[r²SCAN] HfZrGa₆ in No. 123: average Bader volume per Hf atom = 14.9 Å³, average Bader volume per Zr atom = 14.9 Å³, average Bader volume per Ga atom = 17.7 Å³
[HSE] 21R hexagonal perovskite Ba₇Ca₂Mn₅O₂₀: magnitude of the largest Mn magnetic moment within atomic spheres = 2.59 μ_B
[r²SCAN] Ca₂Zn₅Si₃ in No. 115: mean Bader charge on calcium atoms = 1.40 e, mean Bader charge on zinc atoms = -0.24 e, mean Bader charge on silicon atoms = -0.53 e
[r²SCAN] SrZnIn in No. 62: energy width ΔE of the hyperbolic window = 0.00 eV, mean imaginary part of the interband dielectric function from 800 to 2500 nm = 27
[r²SCAN] Ni₆PdCu₅ in No. 71: mean Bader charge on nickel atoms = 0.01 e, mean Bader charge on palladium atoms = -0.36 e, mean Bader charge on copper atoms = 0.06 e
[r²SCAN] omega-phase FeCu₂Al₇: B0 = 123 GPa
[r²SCAN] La₂Ir₃InGa₄ in No. 115: distance between the nearest iridium and gallium atoms = 2.50 Å, distance between the nearest indium and gallium atoms = 2.66 Å, distance between the nearest lanthanum and iridium atoms = 3.23 Å
[r²SCAN] Mg₃Cu₄Ga₄ in No. 71: atomic volume = 16.0 Å3/atom